DFT results

- NbAl3 in I4/mmm, Ti migration by the vacancy mechanism, on Al's site, paired with a vacancy of Al: r2SCAN (remark: not checked against measurements) vacancy–solute binding energy, positive for attraction 0.22 eV
- AlIr in Pm-3m, cadmium diffusion via vacancies, on the Ir sublattice, in a pair with one Ir vacancy: PBEsol on r2SCAN geometries (remark: not checked against measurements) vacancy–solute binding energy, positive for attraction 0.10 eV
- Al3Ru2 in I4/mmm, gold diffusion via vacancies, starting from Au_Al + V_Al, lowest-energy pair with Au moved to the Ru site: optB86b-vdW on r2SCAN geometries (remark: not checked against measurements; the host rearranges differently round the pair and the lone vacancy) vacancy–solute binding energy, positive for attraction 0.35 eV